First-principles data

r2SCAN+rVV10//rev-vdW-DF2 gives the dissociation of adsorbed NH2NH into adsorbed NH2N and H on Ru(10-15) (remark: the same calculation in rev-vdW-DF2 missed its lab check) an activation energy from the adsorbed reactant of 1.27 eV.

r2SCAN+rVV10 on rescaled r2SCAN geometries predicts that B trapped at a vacancy of C in TaC (space group Fm-3m) (B next to 6 Ta) (remark: not checked against measurements) has a binding energy of interstitial boron to the vacancy excluding ZPE (positive for attraction) of 4.64 eV and a trapping energy of interstitial boron at the vacancy (positive if trapping is favourable, including r2SCAN zero-point energy) of 4.64 eV.

r2SCAN ΔSCF gives the mean line of the regular Hf atoms 3 to 5.5 Å from the metal in the amorphous HfO2 in a stack of TiN(001)/a-HfO2/TiN(001) stack with 5.2 extra O atoms per nm² (remark: one small model of the interface; the stack has a lower, rebuilt form; the oxide's binding energies are probably too high) a ΔBE (Hf 4f, Fermi-referenced solid minus vacuum-referenced HfF4 gas) of -8.79 eV.

RPBE gives Al substituting for Cu at the coincidence interface of Al-terminated θ-CuAl2(001) with TiN(001) (one antisite atom per 0.72 nm², 1:4 coincidence of surface cells, 0° rotation, TiN strained by 0.3% and 0.3%) (remark: the same calculation in r2SCAN missed its lab check; an idealized interface, with no sites tried inside the TiN) a change in work of separation per antisite atom from the Rice–Wang model, antisite on the CuAl2 fracture surface, negative for embrittlement of -0.24 eV.

GGA-PBEsol predicts that polar orthorhombic (Pca21) Hf0.5Zr0.5O2 with Ca on 3.12% of the cation sites and compensating vacancies on 1.56% of the O sites (stress-free, one quasi-random Zr16Hf15CaO63 cell, single domain, axis 1 the long one and 3 along the polarization as counted from fluorite) (remark: not checked against measurements) has a piezoelectric modulus e33 of -1.28 C m⁻², a piezoelectric modulus e31 of -1.24 C m⁻², a piezoelectric modulus e32 of -1.53 C m⁻², a piezoelectric modulus e15 of -0.19 C m⁻² and a piezoelectric modulus e24 of 0.68 C m⁻².

r2SCAN+rVV10 predicts that trivalent Ge center back-bonded to two Ge atoms and one O atom near the Ge(001)/GeO2 interface (0.9 Å into the Ge from interface 1, total charge 0, reaction: Ge• + H2 → Ge-H + H) (remark: one path at one site in one model; the released atom ends up bonded, not free; not checked against measurements) has an activation barrier in the forward direction of 1.29 eV.

HSE gives an O vacancy with added NH near the interface of amorphous SiO2 on amorphous InGaZnO4 (depth in a-InGaZnO4 = 1.3 Å, relative to interface 1) (remark: one site in one model; the passivant doesn't stay bonded at the defect) a net magnetic moment (spin only) in charge state +3 of 1 μB and a Hirshfeld spin on the main spin-bearing atom, N, q = +3 of 0.52 μB.

LDA on r2SCAN+rVV10 geometries predicts that an unsupported (111) nanosheet comprising 5 cationic layers of orthorhombic Pca21-ZrO2 (polar axis along c, 3 HCl adsorbed on each surface per 46 Å² cell) (remark: not checked against measurements; includes the effect of the field from its faces' net charge; it may have no barrier to the lower form; only metastable) has a surface excess energy per unit area relative to the parent crystal and gaseous HCl at 0 K, averaged over both sides of -0.239 J/m^2, a relative energy ΔE taking the bulk m-phase (P21/c) and isolated HCl at 0 K as zero of -28.2 meV per cation and an adsorption energy per HCl relative to the bare film (negative if favorable) of -1.688 eV.

LAK + Landauer transport gives the (212) twin in C11b-type WSi2 (remark: the same calculation in r2SCAN missed its lab check on pure metals' clean boundaries; sensitive to the cell, as the crystal has few channels) a specific resistance of 16.5 fΩ m², a mean probability of electron backscattering at the interface of 69.6 % and a Landauer conductance divided by cross-sectional area of 0.04213 ×10¹⁵ S/m².

PBEsol ΔSCF on r2SCAN+rVV10 geometries gives a Ga atom (in a molecule with no bond to the surface; bonded to 3 C) of intact adsorbed GaEt3 on amorphous SiO2 surface at a coverage of 4.1 Si-CH3 groups per nm² (surface coverage 0.69 nm⁻²) (remark: its lab check passed, but had no case like this; one small patch, and a learned potential made the glass; its calibration, in a metal, may not carry over) a Ga 2p3/2 core ionization energy (relative to the vacuum level of the surface with no adsorbate, calibrated using one experimental peak) of 1121.11 eV.

ωB97M-V/SMD//B3LYP-D4 gives the aqueous cleavage of the Ga-O bond of Ga(OH)F(H2O)-OGa(OH)2(H2O) (a cluster model of Ga2O3) by acid hydrolysis with H3O⁺ (3 further explicit waters, etchant at 1 mol/L, hydrolysis) (remark: this method missed its lab check; the change with temperature is unreliable; the metal has fewer neighbors than in many solids, so may react far more easily than its film; the metal may hold too few waters; ωB97M-V's barriers on metals are below measured ones; forms with a further bridge, which can be much lower, were left out) an effective activation Gibbs energy at 80 °C (maximum rise above the lowest preceding minimum, reactants included) of 41.0 kJ mol⁻¹, a common logarithm of the transition-state theory (TST) rate per bond per second in 1 molar etchant at 80 °C of 6.8, an effective activation Gibbs energy at 160 °C (maximum rise above the lowest preceding minimum, reactants included) of 60.7 kJ mol⁻¹ and a common logarithm of the transition-state theory (TST) rate per bond per second in 1 molar etchant at 160 °C of 5.6.

LAK + defect scattering theory gives F_i in CuAl2 (space group I4/mcm) (remark: not checked against measurements) a direction-averaged residual resistivity per atomic percent in the dilute limit of 4.71 μΩ cm per at.%.

r2SCAN+rVV10 gives polar orthorhombic (Pca21) HfO2 with Zr on 50% of the cation sites (stress-free, one quasi-random Hf16Zr16O64 cell, uniform polarization reversal through the tetragonal structure) (remark: not checked against measurements) a switching barrier Eb of 62.2 meV per formula unit, an E_reversed − E_initial (dopants fixed in place) of -0.1 meV per formula unit and a ½ΔP on switching, c-axis component of 53.8 μC/cm².

HSEsol predicts that Sc_In in bixbyite In2O3 (most stable configuration of each charge state) (remark: not checked against measurements) has a V_rel (q = 0) of -2.6 Å³, a lower bound over defect orientations of the formation energy change per unit tensile biaxial strain in the (001) plane, defect charge 0 of 25 meV/%, a maximum dE_f/dε over defect orientations for biaxial tensile strain in the (001) plane, charge state 0 of 32 meV/%, a minimum ∂E_form/∂ε over orientations, uniaxial tension along [110] with lateral relaxation, charge state 0 of 9 meV/% and a strain sensitivity of the defect formation energy under [110] uniaxial tensile stress, signed maximum over orientations (q = 0) of 12 meV/%.

PBE0-D3(BJ)//ωB97X-D3(BJ) predicts that the gas-phase dissociative electron attachment e⁻ + SiH3(iBu) → SiH2(iBu) + H⁻ (remark: not checked against measurements) has a reaction threshold energy from thermochemistry at 0 K of 3.12 eV.

r2SCAN+rVV10//rev-vdW-DF2 predicts that rock-salt VC (space group Fm-3m) (remark: not checked against measurements) has a formation free energy at 200 °C including harmonic vibrational contributions of -0.575 eV atom⁻¹, a formation free energy at 300 °C including harmonic vibrational contributions of -0.572 eV atom⁻¹ and a formation free energy at 400 °C including harmonic vibrational contributions of -0.570 eV atom⁻¹.